Within r2SCAN, Zr3V in Fm-3m, #225 (remark: doubtful: it includes the strain energy of another functional's geometry) is found to have a mixing energy relative to V and Zr in the Im-3m structure of 8.025 meV/atom.